Within DFT-PBE, hexagonal cobalt(II) sulfide (CoS) (space group P63/mmc, No. 194) (pressurized to 7.5 GPa) is found to have an average DOS within approximately ±0.2 eV of the Fermi level of 0.738 states/eV per atom and a Fermi-surface average of v_F of 3.275 10⁵ m/s. tetragonal ZnHgSe2 (space group P4/mmm, No. 123) (pressurized to 1.5 GPa) was studied in DFT (r2SCAN), where its calculated bandgap energy equals 0.00 eV. MgCdPb2O4 (space group Pm) (+3.6% shear strain between [001] and [010]) was studied in DFT-PBE (remark: doubtful), where its directional harmonic mean hole mass ⟨1/m_h*⟩⁻¹ equals 2.747 m_0. Within GFN1-xTB (tight binding), Ga3AlN4 (space group P3m1) is found to have a cell volume per atom of 12.8 A^3/atom.